{"compound": "LaCuFeO4(O2)", "space_group": "P1, triclinic", "method": "r2SCAN+U", "maximum phonon wavenumber [cm⁻¹]": 1188, "highest zone-center longitudinal optical phonon frequency [cm⁻¹]": 1186, "average phonon frequency [cm⁻¹]": 337, "θ_D (from mean phonon frequency) [K]": 646, "widest gap in the phonon density of states [cm⁻¹]": 487, "E_ZPE [meV per atom]": 62.6}